Calculations on GeBi2Ga2Te7 [P3m1] (at 3 GPa) with LDA yield a calculated E_gap of 0.00 eV.